Simulation summary

We ran ωB97M-V/SMD//B3LYP-D4 with no outer waters on the [Cu(SO4)(OH)]²⁻ anion in water (linear, singlet, ligand bound by 1 sulfuryl O; ligand, in any protonation state: sulfate) and found that its orbital energy of the HOMO is -8.523 eV, its orbital energy of the possibly diffuse LUMO is 0.877 eV, its solvation energy from a continuum solvent model is -861.2 kJ/mol and its molecular dipole moment referenced to the center of mass is 6.10 D. We ran ωB97M-V/SMD//B3LYP-D4 with no outer waters on Al(C3H6NO3)(H2O)4²⁺ (aq) (octahedral, singlet, ligand bound by 1 amine N and 1 carboxyl O, protonated at alcohol O; ligand, in any protonation state: L-serinate) and found that its orbital energy of the HOMO is -10.559 eV, its orbital energy of the possibly diffuse LUMO is 0.351 eV, its solvation energy from a continuum solvent model is -997.8 kJ/mol and its molecular dipole moment referenced to the center of mass is 20.91 D. When [YCl(OH)(H2O)6]+ in aqueous media (triangular dodecahedron, spin multiplicity 1) is calculated with ωB97M-V/SMD//B3LYP-D4 with no outer waters, the orbital energy of the HOMO is -10.089 eV, the orbital energy of the possibly diffuse LUMO is 0.391 eV, the solvation energy from a continuum solvent model is -377.5 kJ/mol and the molecular dipole moment referenced to the center of mass is 4.25 D. We ran ωB97M-V/SMD//B3LYP-D4 with no outer waters on the water-solvated [VOCl2(H2O)3] complex (spin-1/2, in a distorted octahedral environment) and found that its orbital energy of the HOMO is -9.674 eV, its orbital energy of the possibly diffuse LUMO is 0.223 eV, its solvation energy from a continuum solvent model is -129.5 kJ/mol and its net dipole moment is 9.66 D. We ran ωB97M-V/SMD//B3LYP-D4 with no outer waters on Ni(NH3)(H2O)5²⁺ (aq) (octahedral, S = 1) and found that its orbital energy of the HOMO is -10.551 eV, its orbital energy of the possibly diffuse LUMO is 0.406 eV, its solvation energy from a continuum solvent model is -894.4 kJ/mol and its molecular dipole moment referenced to the center of mass is 5.59 D. When the water-solvated [Hg(C3H3O4)(OH)(H2O)2] complex (distorted seesaw, singlet, ligand bound by 1 carboxyl O, protonated at carboxyl O; ligand, in any protonation state: malonate) is calculated with ωB97M-V/SMD//B3LYP-D4 with no outer waters, the orbital energy of the HOMO is -10.533 eV, the orbital energy of the possibly diffuse LUMO is 0.295 eV, the solvation energy from a continuum solvent model is -120.5 kJ/mol and the net dipole moment is 8.65 D. When aqueous [La(HO2)2(H2O)5]⁺ (distorted tricapped trigonal prismatic, singlet, ligand bound by 2 O and 2 OH, protonated at coordinated O ×2; ligand, in any protonation state: peroxide) is calculated with ωB97M-V/SMD//B3LYP-D4 with no outer waters, the orbital energy of the HOMO is -9.378 eV, the orbital energy of the possibly diffuse LUMO is 0.376 eV, the solvation energy from a continuum solvent model is -508.0 kJ/mol and the molecular dipole moment referenced to the center of mass is 17.18 D. When the [Zn(C2O4)2(H2O)]²⁻ anion in water (trigonal bipyramidal, singlet, ligand bound by 4 carboxyl O; ligand, in any protonation state: oxalate) is calculated with ωB97M-V/SMD//B3LYP-D4 with no outer waters, the orbital energy of the HOMO is -9.529 eV, the orbital energy of the possibly diffuse LUMO is 0.765 eV, the solvation energy from a continuum solvent model is -800.4 kJ/mol and the molecular dipole moment referenced to the center of mass is 11.75 D. We ran ωB97M-V/SMD//B3LYP-D4 with no outer waters on the [VO2Cl2(OH)]²⁻ anion in water (triangular bipyramid, multiplicity 1) and found that its orbital energy of the HOMO is -9.473 eV, its orbital energy of the possibly diffuse LUMO is 0.304 eV, its solvation energy from a continuum solvent model is -800.8 kJ/mol and its molecular dipole moment referenced to the center of mass is 1.80 D. When Sc(NO3)(H2O)5²⁺ (aq) (pentagonal bipyramidal, singlet, ligand bound by 2 O; ligand, in any protonation state: nitrate) is calculated with ωB97M-V/SMD//B3LYP-D4 with no outer waters, the orbital energy of the HOMO is -11.593 eV, the orbital energy of the possibly diffuse LUMO is 0.091 eV, the solvation energy from a continuum solvent model is -952.1 kJ/mol and the molecular dipole moment referenced to the center of mass is 16.61 D. We ran ωB97M-V/SMD//B3LYP-D4 with no outer waters on aqueous-phase [NiCl3(H2O)3]− (octahedral, S = 1) and found that its orbital energy of the HOMO is -9.232 eV, its orbital energy of the possibly diffuse LUMO is 0.690 eV, its solvation energy from a continuum solvent model is -263.3 kJ/mol and its molecular dipole moment referenced to the center of mass is 9.23 D. We ran ωB97M-V/SMD//B3LYP-D4 with no outer waters on [Ga(C5H7O2)(OH)(H2O)3]+ in aqueous media (octahedral, singlet, ligand bound by 2 carbonyl O; ligand, in any protonation state: acetylacetonate) and found that its orbital energy of the HOMO is -9.231 eV, its orbital energy of the possibly diffuse LUMO is 0.394 eV, its solvation energy from a continuum solvent model is -295.3 kJ/mol and its molecular dipole moment referenced to the center of mass is 7.42 D.